Calculated properties

CoI3 (space group C2/m), nanosheet, 1-layer slab
functional: rVV10
electron affinity χ: 4.73 eV

Au3AgCs6I2 (space group C2)
functional: hybrid DFT (HSE06)
enthalpy of formation: -0.69 eV/atom

TaNi6Ga (space group P-6m2), neutral Ni vacancy (site 2 of 2), 24-atom cell
functional: DFT (r2SCAN)
density of states N(E) averaged over approximately EF ± 0.4 eV: 0.603 states/eV per atom

Zn3IrSc4 (space group P4/mmm), Ta-for-Sc substitution, 1/16 substitution
functional: DFT (r2SCAN)
lattice parameter a: 4.641 angstrom
lattice parameter c: 6.588 angstrom
⟨d⟩ from the doped site to its 14 NNs: 2.994 angstrom
relative change in mean atomic volume: -0.712 %

Y6Pd3In22Sn2 (space group P1), close pair
functional: r²SCAN+SOC
remark: doubtful: it includes the strain energy of another functional's geometry
E_int of the pair (< 0 for attraction): 0.122 eV

Al5Cu (space group P-6m2)
functional: DFT (r2SCAN)
lattice parameter a: 2.810 angstrom
lattice parameter c: 13.23 angstrom

HfTa5W6 (space group Immm), (001) surface, 13.7 Å film
functional: DFT (r2SCAN)
electron work function: 4.90 eV

RhTiAs (space group P31m), neutral Rh vacancy defect, 27-atom simulation cell
functional: DFT (r2SCAN)
mean outward NN displacement Δr around the defect: -0.232 angstrom
maximum atomic displacement in the host lattice: 0.635 angstrom

TlK2PO4(100) (space group Imm2), d_slab = 8.5 Å
functional: hybrid DFT (HSE06)
ionization potential (IP): 5.99 eV

InGa3P3As (space group Amm2), Sn substituting for Ga (next to 1 As and 3 P), 1 in 12
functional: hybrid DFT (HSE06)
remark: doubtful: it includes the strain energy of another functional's geometry
substitutional energy: 2.00 eV

Ta3CN2 (space group P-6m2), Si-for-C substitution, 25% Si substitution
functional: DFT (PBEsol)
density of states N(E) averaged over approximately EF ± 0.4 eV: 0.325 states/eV per atom

GaB4P5 (space group Imm2), Si-for-B substitution (site 1 of 2), 1/12 substitution
functional: DFT (PBEsol)
substitutional energy: 1.33 eV

Ga2Al2BaO7 (space group P6_3/m)
functional: DFT (r2SCAN)
enthalpy of formation: -2.80 eV/atom

RhMo(110) (space group P4/mmm), d_slab = 11.5 Å
functional: DFT (PBEsol)
γ_surf: 3.23 J/m²

ZnSnPSb (space group Cc), (010) surface, 12.7 Å film
functional: HISS
theoretical electronic band gap: 1.06 eV

Co3Mn(100) (space group I4/mmm), d_slab = 3.5 Å
functional: HSEsol
density of states N(E) averaged over approximately EF ± 0.2 eV: 0.177 states/eV per atom
spin polarisation of the electronic states near the Fermi level: 97.88 %
maximum local spin moment: 4.186 μB

In2AgSc3 (space group P4/mmm)
functional: r²SCAN-L
density of states N(E) averaged over approximately EF ± 0.4 eV: 0.834 states/eV per atom

Pb2K2AsSb (space group P3m1), Ge-for-Sb substitution, 1/4 substitution
functional: DFT (r2SCAN)
substitutional energy: 1.17 eV

Ta3Sn (space group Pm-3n)
functional: MS0
density of states N(E) averaged over approximately EF ± 0.4 eV: 0.964 states/eV per atom

Ba3CrN3 (space group P63/m)
functional: SevenNet-0 (machine-learned potential)
volume: 24.8 Å³ per atom

Al4Co3Mn(110) (space group P4/mmm), d_slab = 4.0 Å
functional: DFT (PBEsol)
density of states N(E) averaged over approximately EF ± 0.2 eV: 1.186 states/eV per atom
maximum local spin moment: 2.954 μB

NbTaSr2O6 (space group P4/mmm), neutral Ta self-interstitial, 30-atom simulation cell
functional: r²SCAN+rVV10
density of states N(E) averaged over approximately EF ± 0.4 eV: 0.267 states/eV per atom

Ni2Cr(001) (space group I4/mmm), d_slab = 10.7 Å
functional: r²SCAN+rVV10
remark: doubtful: it includes the strain energy of another functional's geometry
γ_surf: 2.79 J/m²

wolframite-type FeVO4 (space group P2/c), (001) surface, 4.8 Å film
functional: DFT (PBEsol)
remark: not the ground state
ionization potential (IP): 6.92 eV